First-principles data

Task: estimate the r2SCAN+rVV10 result for the etch step *ZrF5 + HF(g) → *ZrF5-F + H (on 1 O) (HF splitting its H-F bond) on fluorinated monoclinic ZrO2(-111), with 18.0 F per nm² (1.33 nm² cell) (remark: a surface atom is also pulled from its site; the surface is metastable, as it has a lower form).
Answer: length of the new Zr-F bond in the product 1.88 Å